First-principles data

We ran r²SCAN-L on Os<sub>4</sub>FeGa<sub>5</sub> (space group No. 123) ((110) biaxial strain, ε = +1.6%) and found that its calculated band gap is 0.0 eV. We ran mBEEF on SnSeS (space group No. 127) (with the lattice vectors of PbSeS) and found that its density of states within about 0.4 eV of the Fermi level is 0.048 states/eV per atom. When Na<sub>2</sub>Pt<sub>3</sub>O<sub>4</sub> (space group No. 71) is calculated with DFT (r2SCAN), the volume is 13 Å³ per atom. When CaFeOTe (space group No. 11) ((001) biaxial strain, ε = +1%) is calculated with PBEsol+DMFT, the largest lasting moment of a d shell in the paramagnet is 3.771 μB and the largest instantaneous moment of a d shell is 3.805 μB. When PbSnTeSe (space group Pmm2) (-0.5% uniaxial strain along [100]) is calculated with CAM-B3LYP (remark: doubtful), the calculated band gap is 2.8 eV. When SrReF<sub>6</sub> (space group No. 148) is calculated with DFT-PBEsol (remark: doubtful), the electron effective mass is 3.69 electron masses. When C<sub>4</sub>N<sub>5</sub>S<sub>3</sub> (space group No. 2) (under 4.5 GPa) is calculated with r²SCAN+D3(BJ), the density of states within about 0.4 eV of the Fermi level is 0.143 states/eV per atom. We ran GFN1-xTB (tight binding) on InAlPAs (space group No. 156) (+3% [1-100] uniaxial strain) and found that its volume is 24 Å³ per atom. We ran DFT-PBEsol on divanadium phosphide (space group No. 140) and found that its volume is 12 Å³ per atom. When In<sub>3</sub>Al<sub>3</sub>As<sub>4</sub>P<sub>2</sub> (space group No. 8) (under 1.5 GPa) is calculated with DFT (r2SCAN), the electron effective mass is 0.18 electron masses. When Y6WO12 (space group R-3) is calculated with hybrid DFT (HSE06), the calculated smallest direct gap is 4.558 eV. When NiRhCu<sub>3</sub> (space group No. 44) is calculated with hybrid DFT (HSE06), the density of states within about 0.2 eV of the Fermi level is 0.538 states/eV per atom. When Hf<sub>2</sub>VSe<sub>6</sub> (space group No. 12) is calculated with r²SCAN+D3(BJ), the magnetic moment is 0.1 μB per atom. We ran DFT-PBEsol on NaHgSe (space group C2/m) and found that its bulk modulus is 14 GPa. When WInO4 (space group P-3m1) (-2% biaxial strain in the (10-10) plane) is calculated with DFT-PBEsol, the energy relative to the unstrained cell is 3.188 meV/atom and the mean in-plane stress, positive in tension is -1.222 GPa. When gurimite (barium orthovanadate) ((0001) biaxial strain, ε = +2%) is calculated with DFT-PBEsol, the electron effective mass is 1.93 electron masses.